{"compound": "Co3SeSn2S", "space_group": "R3m", "method": "RPBE", "magnetization M [μ_B/atom]": 0.12}
{"compound": "orthorhombic Pb2Cd3S4Se", "space_group": "Imm2", "system": "(001) plane strained biaxially by +1.5%, remaining dimensions unchanged", "method": "GGA-PBEsol", "directional harmonic mean hole mass ⟨1/mh*⟩⁻¹ [m0]": 0.951, "strain-induced change in total energy [meV per atom]": 3.290, "average in-plane stress (σxx + σyy)/2 (tensile > 0) [GPa]": 1.353}
{"compound": "hexagonal CsBa2AsCl2", "space_group": "P-6m2", "method": "revTPSS", "remark": "doubtful", "directional harmonic mean hole mass ⟨1/mh*⟩⁻¹ [m0]": 1.424}
{"compound": "orthorhombic WMo3S8", "space_group": "Imm2", "system": "(010) plane strained biaxially by +1%, remaining dimensions unchanged", "method": "PBE+D3(BJ)", "directional harmonic mean hole mass ⟨1/mh*⟩⁻¹ [m0]": 0.669, "strain-induced change in total energy [meV per atom]": 2.812, "average in-plane stress (σxx + σyy)/2 (tensile > 0) [GPa]": 2.800}
{"compound": "tetragonal Mg2HgSeTe2", "space_group": "I-4m2", "method": "PBEsol+D3(BJ)", "calculated energy band gap [eV]": 0.88}
{"compound": "GdZn", "space_group": "Pm-3m", "system": "at 4 GPa", "method": "DFT-LDA", "remark": "doubtful", "density of states within about 0.2 eV of the Fermi energy [states/eV per atom]": 1.066, "mean Fermi velocity ⟨vF⟩ [10⁵ m/s]": 3.081}
{"compound": "tetragonal VTiCN", "space_group": "P4/mmm", "system": "[001] axis strained uniaxially by +2%", "method": "GFN1-xTB (tight binding)", "strain-induced change in total energy [meV per atom]": 3.903, "stress along the uniaxial loading direction (positive for tension) [GPa]": 6.374}
{"compound": "hexagonal NbReS2Se2", "space_group": "P-6m2", "system": "biaxial ε∥ = -1.5%, (0001) plane", "method": "PBE+D3(BJ)", "density of states within about 0.2 eV of the Fermi energy [states/eV per atom]": 0.789, "strain-induced change in total energy [meV per atom]": 6.445, "average in-plane stress (σxx + σyy)/2 (tensile > 0) [GPa]": -3.351}
{"compound": "monoclinic Hf4AuMgAl6", "space_group": "C2/m", "method": "GGA-PBEsol", "density [g/cc]": 8.744, "average nearest-neighbour interatomic distance [Å]": 2.773, "unit-cell parameter a [Å]": 9.101, "b-axis lattice constant [Å]": 5.304, "c [Å]": 9.172, "conventional unit cell angle β [deg]": 109.7}
{"compound": "rhombohedral Mg2TiSiO6", "space_group": "R3", "method": "r2SCAN+D3(BJ)", "elastic stiffness constant C33 [GPa]": 317.8, "elastic stiffness constant C44 [GPa]": 98.85, "Poisson's ratio νH in the Hill approximation": 0.263, "isotropic aggregate VP [km/s]": 9.422, "polycrystalline transverse sound velocity [km/s]": 5.344, "θD^el [K]": 839.4}
{"compound": "HfNb3N4", "space_group": "Pm-3m", "method": "GGA-PBEsol", "density of states within about 0.2 eV of the Fermi energy [states/eV per atom]": 0.434}
{"compound": "TaWS3Se", "system": "sheet, -1% uniaxial strain in its plane, at right angles to a shortest lattice vector", "method": "r2SCAN+rVV10", "density of states within about 0.2 eV of the Fermi energy [states/eV per atom]": 0.450}